First-principles data

With r2SCAN+rVV10, we obtain for the NiCu2Sn4 (010) surface (C2/m) (6.2 Å thick) a density of states within about 0.2 eV of the Fermi level of 0.500 states/eV per atom.
Calculations on the (110) surface of Zr3Co2Ga4 (C2/m) (14.9 Å film) with r2SCAN+rVV10 yield a density of states within about 0.2 eV of the Fermi level of 0.610 states/eV per atom.
With r2SCAN meta-GGA, we obtain for NiAs-type ScTe (P63/mmc) a density of states within about 0.2 eV of the Fermi level of 0.712 states/eV per atom and a mean Fermi velocity of 3.624 10⁵ m/s.
Calculations on TiNiAl6 (C2/m) with DFT-LDA yield a density of states within about 0.2 eV of the Fermi level of 0.423 states/eV per atom.
Calculations on the (11-20) surface of CaNbO3 (R3c) (5.6 Å film) with r2SCAN+D3(BJ)-ATM yield a density of states within about 0.2 eV of the Fermi level of 0.564 states/eV per atom.
Calculations on Y4SnTe4 (C2/m) with r2SCAN meta-GGA yield a density of states within about 0.2 eV of the Fermi level of 0.066 states/eV per atom.
With HSEsol, we obtain for a (0001) film of V4Mo (about 9 Å thick ({111} on the underlying cubic axes), with Ta for the outermost V) a density of states within about 0.2 eV of the Fermi level of 1.026 states/eV per atom.
With HSE06 hybrid DFT, we obtain for an atomically thin sheet of SnMoS3Se (C2/m) (2L) a density of states within about 0.2 eV of the Fermi level of 0.228 states/eV per atom.
Calculations on a slab model of the (110) surface of Y3Au2Zn (ca. 13 Å thick, outermost gold exchanged for silver) with HISS yield a density of states within about 0.2 eV of the Fermi level of 0.541 states/eV per atom.
With HSEsol, we obtain for the (100) surface of Ti2Pt2In (P4/mbm) (3.7 Å film) a density of states within about 0.2 eV of the Fermi level of 0.811 states/eV per atom.
With HSE06 hybrid DFT, we obtain for the Y2Pt6Si (110) surface (C2/m) (9.5 Å thick) a density of states within about 0.2 eV of the Fermi level of 0.365 states/eV per atom.
Calculations on the Sc2SnN (10-10) surface (P6_3/mmc) (14.1 Å thick) with r2SCAN+SOC yield a density of states within about 0.2 eV of the Fermi level of 0.521 states/eV per atom.
Calculations on La4YIn5 (P4/mmm) with r2SCAN meta-GGA yield a density of states within about 0.2 eV of the Fermi level of 0.497 states/eV per atom.
With BEEF-vdW, we obtain for Ti4BiN2S (P-6m2) a density of states within about 0.2 eV of the Fermi level of 0.533 states/eV per atom.
Calculations on the CoAuCuSn3 (10-10) surface (P-3m1) (3.5 Å thick) with r2SCAN meta-GGA yield a density of states within about 0.2 eV of the Fermi level of 0.611 states/eV per atom.
Calculations on Sr2IrAuIn4 (Amm2) with BEEF-vdW yield a density of states within about 0.2 eV of the Fermi level of 0.512 states/eV per atom.